Sn2Si6Ge3C5 (Imm2, orthorhombic) by PBE -> mean density of states in a window of roughly ±0.4 eV centred on E_F 0.141 states/eV per atom, mixing enthalpy with respect to Amm2 SnSi3Ge4 and Amm2 SnSi3C4 404.3 meV/atom
Ba3P (P-31m) by BLYP -> mean density of states in a window of roughly ±0.4 eV centred on E_F 0.766 states/eV per atom
orthorhombic platinum silicide (Pnma, orthorhombic) by WC -> mean density of states in a window of roughly ±0.4 eV centred on E_F 0.235 states/eV per atom
ThGeSe (I4/mmm, tetragonal), neutral point defect O_i, 30-atom supercell by PBEsol -> mean density of states in a window of roughly ±0.4 eV centred on E_F 0.204 states/eV per atom
tetragonal germanium arsenide, neutral point defect v_As, 32-atom supercell by vdW-DF-cx -> mean density of states in a window of roughly ±0.4 eV centred on E_F 0.320 states/eV per atom
WNbSTe3 (P3m1, trigonal) by rSCAN -> mean density of states in a window of roughly ±0.4 eV centred on E_F 0.494 states/eV per atom
molybdenum diboride (P63/mmc, hexagonal) by LDA (remark: doubtful) -> mean density of states in a window of roughly ±0.4 eV centred on E_F 0.293 states/eV per atom
Ge3Sn (Pmn21) by PBE -> mean density of states in a window of roughly ±0.4 eV centred on E_F 0.082 states/eV per atom
rhombohedral antimony, neutral point defect Sb_i, 32-atom supercell by TPSS -> mean density of states in a window of roughly ±0.4 eV centred on E_F 0.469 states/eV per atom
palladium diselenide (Pa-3, cubic), point defect Au_Pd, sublattice concentration 1/8 by optB88-vdW -> mean density of states in a window of roughly ±0.4 eV centred on E_F 0.593 states/eV per atom
ordered Mg0.75Cd0.25Cu2 (P-4m2, tetragonal), neutral point defect v_Cu (site 1 of 2), 24-atom supercell by LAK -> mean density of states in a window of roughly ±0.4 eV centred on E_F 0.355 states/eV per atom
Ru5NbTaTi3 (Pm, monoclinic) by AM05+SOC -> mean density of states in a window of roughly ±0.4 eV centred on E_F 0.898 states/eV per atom
GaHf2Sb3 (P-4m2, tetragonal), point defect W_Hf, W doping level: 12.5% by SCAN -> mean density of states in a window of roughly ±0.4 eV centred on E_F 0.333 states/eV per atom
ordered W0.5Mo0.5N (P63/mmc, hexagonal), point defect P_N, sublattice concentration 1/16 by PBE -> mean density of states in a window of roughly ±0.4 eV centred on E_F 0.395 states/eV per atom
CoFeB (Fmmm, orthorhombic), point defect C_B, C doping level: 8.33% by PBE -> mean density of states in a window of roughly ±0.4 eV centred on E_F 0.866 states/eV per atom, spin polarization ratio near the Fermi energy -33.21 %, net spin magnetisation per cell 35.46 μ_B, maximum site-projected spin moment 1.987 μ_B
Al3CuAg2 (P3m1, trigonal) by PBE -> mean density of states in a window of roughly ±0.4 eV centred on E_F 0.310 states/eV per atom
Ga6IrCo (Pmn21, orthorhombic) by PBE -> mean density of states in a window of roughly ±0.4 eV centred on E_F 0.323 states/eV per atom
W3TaS6Te2 (P3m1, trigonal) by rev-vdW-DF2 (remark: doubtful) -> mean density of states in a window of roughly ±0.4 eV centred on E_F 0.259 states/eV per atom
MoTaSSe3 (P3m1, trigonal), neutral point defect v_Se (site 1 of 3), 24-atom supercell by PBE+D3(BJ) -> mean density of states in a window of roughly ±0.4 eV centred on E_F 0.459 states/eV per atom
Os2Sc (P63/mmc, hexagonal), point defect Hf_Sc, sublattice concentration 1/12 by r2SCAN+SOC -> mean density of states in a window of roughly ±0.4 eV centred on E_F 0.827 states/eV per atom
Al3CoTi2 (P4mm, tetragonal), point defect Zn_Al (next to 8 Al, 1 Co and 4 Ti), Zn doping level: 16.7% by LDA -> mean density of states in a window of roughly ±0.4 eV centred on E_F 0.754 states/eV per atom, net spin magnetisation per cell 0.013 μ_B, maximum site-projected spin moment 0.008 μ_B
niccolite (nickel arsenide), (11-20) surface, 7.3 Å thick film by vdW-DF-cx -> mean density of states in a window of roughly ±0.4 eV centred on E_F 0.635 states/eV per atom
FePt2Hg (P4/mmm) by PBE -> mean density of states in a window of roughly ±0.4 eV centred on E_F 0.624 states/eV per atom, spin polarization ratio near the Fermi energy -47.11 %, maximum site-projected spin moment 3.097 μ_B
MoPtNi (Imm2) by RPBE -> mean density of states in a window of roughly ±0.4 eV centred on E_F 0.680 states/eV per atom